Calculated properties

[Ni(CN)(H<sub>2</sub>O)<sub>5</sub>]⁺ in aqueous solution, octahedral, triplet, ligand bound by 1 C; ligand, in any protonation state: cyanide by B3LYP-D4/C-PCM with no outer waters -> bond length from Ni to the ligand's C 2.025 Å, shortest bond length from Ni to water 2.116 Å, longest bond length from Ni to water 2.126 Å